First-principles data

When Hf₇CaO₁₅ (space group P1) is calculated with DFT-HSE06, the theoretical least direct gap is 5.86 eV, the theoretical band gap with spin-orbit coupling is 5.83 eV and the theoretical least direct gap with spin-orbit coupling is 5.86 eV.
We ran DFT-HSE06 on CrS2IO8 (space group C2/m) and found that its theoretical least direct gap is 2.96 eV and its theoretical band gap with spin-orbit coupling is 2.80 eV.
When ZrPoO (space group P4/nmm) is calculated with DFT-HSE06, the theoretical least direct gap is 1.30 eV, the theoretical band gap with spin-orbit coupling is 0.20 eV and the theoretical least direct gap with spin-orbit coupling is 0.61 eV.
When K4CaUSi4O14 (space group P-4n2) is calculated with DFT-HSE06, the theoretical least direct gap is 4.12 eV, the theoretical band gap with spin-orbit coupling is 4.01 eV and the theoretical least direct gap with spin-orbit coupling is 4.01 eV.